When Si_O in rhombohedral yttrium oxyfluoride is calculated with DD-RSH-CAM (remark: this charge state isn't settled), the distance from the Si atom to its nearest neighbour, Y (charge -1) is 2.57 Å, the displacement of the Si atom from the lattice site (charge -1) is 0.52 Å, the distance from the Si atom to its nearest neighbour, Y (charge -2) is 2.56 Å, the displacement of the Si atom from the lattice site (charge -2) is 0.65 Å, the distance from the Si atom to its nearest neighbour, Y (charge -3) is 2.56 Å and the displacement of the Si atom from the lattice site (charge -3) is 0.66 Å.